DFT results

Compound  Case  Theory  Remark  Reaction Gibbs energy Δ_rG at 25 °C [kJ mol⁻¹]
reaction SiF3(NHCH3) + H3PO4 → CH3(NH2) + SiF3(OP(O)(OH)2) in water  undissociated molecules at 1 mol/L in pure water, no explicit solvent  PBE0-D3(BJ)/SMD//B3LYP-D4  checked against only a few measurements  -12.5
the aqueous reaction S(O)2(OH)(OOH) + SiH(SiH3)(OSiH3)2 → H2SO4 + Si(OH)(SiH3)(OSiH3)2  undissociated molecules at 1 mol/L in pure water, no explicit solvent  r²SCAN-D4/SMD//B3LYP-D4  checked against only a few measurements  -461.4